First-principles data

Pb$_{2}$ZrSnO$_{6}$ (space group Pmm2), -1% isotropic strain within the (001) plane / PBE / unit-cell parameter a: 4.107 Å / lattice parameter b: 8.165 Å / cell parameter along the c axis: 4.293 Å / density: 8.309 g cm⁻³ / mean nearest-neighbour distance: 2.132 Å / smallest first-neighbour distance of zirconium: 1.970 Å
Cd2Mn3O5 (space group I4/mmm) / PBEsol / unit-cell parameter a: 3.234 Å / cell parameter along the c axis: 22.52 Å / density: 6.620 g cm⁻³ / mean nearest-neighbour distance: 2.198 Å